formula & symmetry & method & remark & result \\
\hline
Hf4CuZn & P4/mcc & PET-OMat-S (machine-learned potential) & without LO-TO splitting & ω$_{max}$(Γ) 284 cm^-1 \\
tetragonal FeLaMnSi$_2$ & I$\bar{4}$m2 & r2SCAN & doubtful & electronic density of states near the Fermi level (within about 0.4 eV) 0.703 states/eV per atom \\